La2Zn3Ga5 (space group Ibam)
functional: r2SCAN
density: 6.96 g cm⁻³
energy above the convex hull of competing phases: 0 meV per atom
atomization energy per atom: 3.24 eV atom⁻¹
DOS(EF): 0.24 per eV per atom

LaOTeSe2 (space group P4/nmm)
functional: r2SCAN+rVV10
density: 6.20 g cm⁻³
energy above the convex hull of competing phases: -13 meV per atom
atomization energy per atom: 4.76 eV atom⁻¹
DOS(EF): 0.14 per eV per atom

FeAl5 (space group I4/mcm)
functional: r2SCAN
charge-current spin polarization Pj (majority spin positive): 0.00 %
min. plasma freq. over all directions: 2.43 eV
largest principal value of the plasma frequency tensor: 3.11 eV
resistivity–MFP product: 27.1 10⁻¹⁶ Ω m²
best-axis resistivity scaling figure of merit ρ0 × λ: 22.6 10⁻¹⁶ Ω m²
ρλ figure of merit along the least favorable axis: 30.1 10⁻¹⁶ Ω m²

PtGe3 (space group Cmce)
functional: r2SCAN
mean atomic volume: 17.5 Å³/atom

Y16PdAl15O48 (space group P-1)
functional: PBEsol
remark: the magnetic order is undecided
total magnetic moment per atom: 0.01 μB per atom

Sr2CdWO6 (space group P21/c)
functional: r2SCAN
modulus of rigidity: 55 GPa
elastic modulus: 146 GPa

Ca16PtSi7O32 (space group Cm)
functional: r2SCAN
site magnetic moment (max.): 0.56 Bohr magnetons
μ_0M_s: 0.03 T

CuHg3Cd8Te12 (1 1 1) (space group P1)
functional: r2SCAN+rVV10
surface energy per unit area: 0.40 J/m²

Sc3CoC4 (space group Immm), neutral C-site vacancy
functional: r2SCAN
total magnetic moment change ΔM upon vacancy formation: 0.81 Bohr magnetons

pyrite PtN2, Ga substituting for Pt
functional: a hydrogen-like model (on r2SCAN's band mass)
remark: a hydrogen-like estimate
acceptor level position above Ev: 0.01 eV
min(ET − EV, EC − ET) for the deepest defect level: 0.01 eV

CaV3O6 (space group P42/nmc)
functional: r2SCAN
site magnetic moment (max.): 1.63 Bohr magnetons
μ_0M_s: 0.57 T
abs((N_↑ − N_↓)/(N_↑ + N_↓)) at EF: 100 %
E(lowest non-FM order) − E(FM): 13 meV per magnetic atom

AgZnGaTe3 (space group Cm), element: Te
functional: r2SCAN
avg. screening shift (Te 3d5/2): 0.87 eV

Hf3CoAl2C (space group Fd-3m)
functional: r2SCAN
mean atomic volume: 15.2 Å³/atom

Ba3Sr4O7 (space group Immm)
functional: r2SCANh
E_form: -2.84 eV atom⁻¹

FePd5As (0 0 1) (space group P4/mmm)
functional: r2SCAN
energy of hydrogen adsorption with the regularized-restored SCAN (r²SCAN) functional: -0.49 eV
r2SCAN Ead(CO): -1.451 eV
difference in adsorption energy (H minus CO) at the r2SCAN level: 0.96 eV

CdSe (space group P63mc)
functional: HSE06
calculated Eg (direct): 1.53 eV
experimental value: CdSe (hexagonal, P63mc): band gap = 1.8 eV